First-principles data

CGa2Th [R-3m]
functional: MACE-MPA-0 (machine-learned potential)
formation energy from the elements: 0.12 eV per atom

ordered TiS0.5Se1.5 [P3m1]
functional: DFT-r2SCAN
remark: doubtful: it includes the strain energy of another functional's geometry
formation energy from the elements: -1.33 eV per atom

ordered Cd0.4Hg0.6S0.6Se0.4 [R3m]
functional: DFT-PBEsol
formation energy from the elements: -0.34 eV per atom

ordered IrSi0.25Ge0.75 [Cm]
functional: MACE-MPA-0 (machine-learned potential)
formation energy from the elements: -0.29 eV per atom

ordered In0.5Al0.5ScSe3 [R3]
functional: MACE-MPA-0 (machine-learned potential)
formation energy from the elements: -1.12 eV per atom

Hf4N5Nb [R-3m]
functional: DFT-PBE
remark: doubtful: it includes the strain energy of another functional's geometry
formation energy from the elements: -1.51 eV per atom

Co2Au3 [R-3m]
functional: DFT-PBE
formation energy from the elements: 0.26 eV per atom

ordered MgS0.8Te0.2 [R-3m]
functional: DFT-PBEsol
formation energy from the elements: -1.31 eV per atom

HfSSe [P3m1]
functional: PET-MAD-S 1.6 (machine-learned potential)
remark: doubtful: it includes the strain energy of another functional's geometry
formation energy from the elements: -1.67 eV per atom

Sr2CrReO6 [Fm-3m]
functional: DFT-PBEsol
remark: doubtful
formation energy from the elements: -2.39 eV per atom

SnCuO2 [P4mm]
functional: vdW-DF
formation energy from the elements: -0.98 eV per atom

hafnium ditelluride (HfTe2) [P-3m1]
functional: r²SCAN+rVV10
remark: doubtful: it includes the strain energy of another functional's geometry
formation energy from the elements: -0.96 eV per atom

BaCaMgO8Si2Sr [P3m1]
functional: MACE-MPA-0 (machine-learned potential)
formation energy from the elements: -3.12 eV per atom

CrMoN2 [R-3m]
functional: PET-OMat-S (machine-learned potential)
remark: not the ground state
formation energy from the elements: -0.32 eV per atom

ordered Hf0.5Ti0.5Ge0.5Si1.5 [C2]
functional: revPBE
remark: doubtful: it includes the strain energy of another functional's geometry
formation energy from the elements: -0.44 eV per atom

C5Ge6 [C2/m]
functional: DFT-PBE
remark: doubtful: it includes the strain energy of another functional's geometry
formation energy from the elements: 1.15 eV per atom

24R-SiC [R3m]
functional: PET-MAD-S 1.6 (machine-learned potential)
formation energy from the elements: -0.34 eV per atom
experiment: SiC (cubic, F-43m): formation enthalpy = -66.9 kJ/mol (298 K)

MoN2Nb [P-6m2]
functional: DFT-PBEsol
remark: doubtful: it includes the strain energy of another functional's geometry
formation energy from the elements: -0.91 eV per atom

ordered Cd0.25Hg0.75S0.25Te0.75 [Pmm2]
functional: PET-MAD-S 1.6 (machine-learned potential)
formation energy from the elements: -0.29 eV per atom

mercury telluride (HgTe) [F-43m]
functional: PET-MAD-S 1.6 (machine-learned potential)
formation energy from the elements: -0.21 eV per atom
experiment: formation enthalpy = -33.9 kJ/mol (298 K)

BiLi2Mg [P4/mmm]
functional: PET-OMAD-S (machine-learned potential)
formation energy from the elements: -0.37 eV per atom

IrSi4Ta2Zr [Pm]
functional: PET-OMat-S (machine-learned potential)
formation energy from the elements: -0.47 eV per atom

FeHf9Ru4 [P63/mmc]
functional: DFT-PBE
formation energy from the elements: -0.39 eV per atom

O6PbSnSrTi [F-43m]
functional: vdW-DF-cx
remark: doubtful: it includes the strain energy of another functional's geometry
formation energy from the elements: -2.50 eV per atom